Within HSE06 ΔSCF on r²SCAN+rVV10 geometries, a Hf atom (in H2HfO2; bonded to 2 O, and to 2 O of the surface) of the adsorbed product of the step O-H* + O-Hf(OH)3* → (O)2Hf(OH)2* + H2O (earlier: HfCl4 binds at O-H and loses Cl as HCl, then H2O replaces the grafted group's Cl with OH, releasing HCl (three times)) on HfO2(-111) (monoclinic, hydroxylated, 2.3 terminal OH nm⁻² + 2.3 bridging OH nm⁻²) (surface coverage 0.76 nm⁻²) (remark: its lab check passed, but had no case like this; its calibration, in a metal, may not carry over; the product may have lower forms; less sure for a transition metal in a compound) is found to have a Hf 4f7/2 core-level binding energy (CLBE, from the surface's pre-adsorption vacuum level, aligned to one measured peak) of 21.63 eV.